molybdenum at the Σ5 [001](210) symmetrical tilt grain boundary in fcc copper, substituting for Cu, 3.5 solute atoms per nm²
functional: PBEsol
remark: the functionals differ on the solute's moment
Mo dopant magnetic moment: 0.00 μB